LiCuAsO4 (space group Imma) / r2SCAN meta-GGA / theoretical band gap 0.94 eV
Y4P3 (space group R-3m) / r2SCANh / theoretical band gap 0.00 eV
rhombohedral Sr2Mg15Al2 (space group R-3m) / r2SCAN meta-GGA / theoretical density 2.10 g/cm³ / cohesive energy 1.96 eV/atom / electronic DOS g(EF) 0.33 per eV per atom
Y2Be2O5 (space group Pc) / r2SCAN meta-GGA / enthalpy of formation -3.27 eV/atom
orthorhombic NaGeO(PO4) (space group Pna2_1) / r2SCAN meta-GGA / electronic dielectric permittivity εel (r2SCAN meta-GGA) 2.70
ReSiB (space group I4mm) / r2SCAN meta-GGA / net magnetic moment μ 0.00 μB per atom
cubic PtHg4 (space group Im-3m) / r2SCAN meta-GGA / net magnetic moment μ 0.00 μB per atom
monoclinic AgAlCl5 (space group C2/m) / r2SCAN+rVV10 / largest atomic magnetic moment 0.37 μ_B / μ_0M_s 0.00 T / ferromagnetic stabilization energy relative to the lowest competing magnetic order -17 meV per magnetic atom
monoclinic KLiZnO2 (space group C2/m) / HSE06 hybrid DFT / theoretical min. direct gap 3.96 eV
tetragonal MnCoPtAl (space group P4/nmm) / r2SCAN meta-GGA / net magnetic moment μ 1.25 μB per atom
monoclinic CsLu2BiO6 (space group C2/m) / r2SCAN meta-GGA / net magnetic moment μ 0.00 μB per atom
rhombohedral KNO3 (space group R3m) / r2SCAN meta-GGA / theoretical density 2.22 g/cm³ / ΔE vs. competing phases -142 meV/atom / cohesive energy 3.89 eV/atom [lab value: KNO3 (Pnma): cohesive energy = 1804.1 kJ/mol (enthalpy of atomisation at 298.15 K); KNO3 (niter, aragonite type, Pnma): density = 2.105 g/cm³ (299 K, X-ray)]
monoclinic K3Ho(PO4)2 (space group P2_1/m) / r2SCAN meta-GGA / enthalpy of formation -2.84 eV/atom
YSc2UO6 (space group Pmc21) / r2SCAN meta-GGA / theoretical density 6.75 g/cm³ / ΔE vs. competing phases 42 meV/atom / cohesive energy 7.15 eV/atom
Lu2HfN3Br (space group R-3m) / r2SCAN+rVV10 / net magnetic moment μ 0.00 μB per atom
TlZr2N2 (space group I4/mmm) / r2SCAN+rVV10 / cell volume per atom 16.5 Å3/atom
orthorhombic KFeO2 (space group P2_12_12_1) / r2SCAN+U+rVV10 / theoretical density 3.44 g/cm³
monoclinic Li2CoSiO4 (space group Pc) / r2SCAN+U / theoretical density 3.34 g/cm³ / ΔE vs. competing phases -32 meV/atom
FeV2Se4 (space group I41md) / r2SCAN meta-GGA / enthalpy of formation -0.78 eV/atom
triclinic ICl3 (space group P-1) / r2SCAN+rVV10 / theoretical density 3.32 g/cm³ / ΔE vs. competing phases 5 meV/atom / cohesive energy 1.70 eV/atom [lab value: density = 3.12 g/cm³ (triclinic)]
tetragonal Cs6V2Br5F7 (space group P4/mmm) / r2SCAN+U / cell volume per atom 26.7 Å3/atom
tetragonal Na5TbW4O16 (space group I4_1/a) / r2SCAN+rVV10 / bulk modulus B0 60 GPa
orthorhombic Y3Au3Ga8 (space group Immm) / r2SCAN meta-GGA / net magnetic moment μ 0.00 μB per atom
orthorhombic Lu2TeO6 (space group Pnnm) / HSE06 hybrid DFT / theoretical band gap 5.24 eV
orthorhombic La3Pt2Ge5 (space group Cmcm) / r2SCAN meta-GGA / cell volume per atom 22.5 Å3/atom
orthorhombic Co3O4 (space group Cmmm), compare: structure / RPBE against the same structure / RPBE energy above the lower-energy polymorph in the attempt's report 43 meV/atom
rhombohedral CsNaGa2H8 (space group R-3) / r2SCAN meta-GGA / theoretical density 2.52 g/cm³ / ΔE vs. competing phases 5 meV/atom / cohesive energy 2.39 eV/atom
tetragonal LiCuP2N4 (space group I-4) / r2SCAN meta-GGA / theoretical density 4.16 g/cm³ / ΔE vs. competing phases 11 meV/atom / cohesive energy 4.54 eV/atom
BiCl3 (space group P21/c) / an optimally tuned hybrid (PBE-based, with a spin-orbit correction) / theoretical lowest direct band gap minus fundamental band gap from the optimally tuned hybrid 0.20 eV
bismuthinite (Bi2S3) (space group Pnma) / HSE06 hybrid DFT / theoretical min. direct gap 2.00 eV [lab value: Bi2S3 (Pnma): smallest direct gap = 1.7 eV (electrodeposited film)]
NaCl-type NpTe / r2SCAN+rVV10 / theoretical density 9.82 g/cm³ / ΔE vs. competing phases -65 meV/atom / cohesive energy 4.96 eV/atom / electronic DOS g(EF) 0.80 per eV per atom
orthorhombic SnSe (space group Immm) / r2SCAN meta-GGA / net magnetic moment μ 0.00 μB per atom